Simulation summary

When MgGeP2 [P-4m2] is calculated with DFT-HSE06, the theoretical max. energy gap near EF is 1.065 eV and the theoretical energy gap between occupied and unoccupied states is 1.065 eV. When MgGeP2 (sphalerite, F-43m) is measured, the band gap is 2.0 eV.